Simulation summary

r2SCAN ΔSCF on r2SCAN+rVV10 geometries gives a surface Ru atom (bonded to 9 Ru, and to C of the adsorbate; 0.2 Å above the adsorbate-free surface's top heavy atom; one of 2 alike) beside the adsorbed product of the step W(CO)6 → W(CO)5* + CO* on pristine Ru(0001) (adsorption density 0.99 nm⁻²) (remark: its lab check passed, but had no case like this; the product may have lower forms) a binding energy of the Ru 3d5/2 photoemission line (zero at the Fermi level, calibrated using one measured line) of 279.66 eV, a Ru 3d5/2 CLS relative to the substrate component of -0.33 eV, a Ru 3d5/2 XPS shift due to initial-state effects, measured from the substrate's own peak of -0.31 eV and a Ru 3d5/2 final-state shift vs. the substrate line of -0.02 eV.